Calculated properties

WF6 on unpassivated C54-TiSi2(001), coverage 0.64 per nm², intact by r2SCAN+rVV10 (remark: the thin slab distorts; the surface is metastable, as it has a lower form; at best metastable, as a reacted form is lower in r2SCAN+rVV10) -> net Bader charge on the adsorbate -1.86 e, work function change on adsorption 1.34 eV
Si2Cl6 on the chlorinated monoclinic HfO2(-111) slab, terminal Cl at 2.3 nm⁻² and bridging Cl at 6.9 nm⁻², coverage 0.76 per nm², intact by r2SCAN+rVV10 -> net Bader charge on the adsorbate 0.00 e, vacuum level shift on adsorption 0.01 eV
HfBr4 on hydroxylated anatase TiO2(001) with 4.7 terminal OH per nm², coverage 0.78 per nm², intact by r2SCAN+rVV10 (remark: distant slab atoms move, so it may depend on the cell's size; the real surface's reconstruction is left out) -> net Bader charge on the adsorbate 0.11 e, vacuum level shift on adsorption 0.41 eV
cyclo[CCH2CH2CH(O)CHCH2CH2CH] adsorbed on Rh(211) by rev-vdW-DF2 -> net Bader charge on the adsorbate -0.59 e, work function change on adsorption (one adsorbate per 1.07 nm²) -0.68 eV, highest harmonic wavenumber of the adsorbate 2989 cm-1
Hf(NEtMe)4 adsorbed on bare Ge(100), with buckled dimers (p(2×2)), coverage 0.39 per nm², intact by r2SCAN+rVV10 -> net Bader charge on the adsorbate 0.17 e, vacuum level shift on adsorption -0.87 eV
Ru(cyclo[CCHCHCHCH]) adsorbed on Ru(0001) precovered with 3.9 CN per nm², 1.02 nm² cell by rev-vdW-DF2 -> net Bader charge on the adsorbate 0.41 e, work function change on adsorption -1.21 eV, highest harmonic wavenumber of the adsorbate 3158 cm-1
SiMe3(NMe2) adsorbed on Si0.5Ge0.5(100), with OH on each dimer's Si and H on its Ge, on alternate sides of the row, coverage 0.82 per nm², intact by r2SCAN+rVV10 (remark: one random arrangement of the alloy) -> net Bader charge on the adsorbate 0.08 e, vacuum level shift on adsorption -0.53 eV
iPrOH adsorbed on amorphous SiO2 with 4.1 F per nm², coverage 0.69 per nm², intact by r2SCAN+rVV10 (remark: one small patch, and a learned potential made the glass; the surface is metastable, as it has a lower form) -> net Bader charge on the adsorbate 0.02 e, vacuum level shift on adsorption -0.26 eV